Computed values

a near-interface O vacancy with 2 Al replacing 2 adjacent Hf, for monoclinic HfO2(001) on amorphous SiO2 (defect depth 0.7 Å from interface 1, host m-HfO2) was studied in hybrid DFT (HSE06) (remark: one site in one model; involves a charge at which the stack's own anions bond to each other; this method missed its lab check), where its thermodynamic transition level ε(+2/0) referenced to the valence band maximum of monoclinic HfO2 equals 1.30 eV.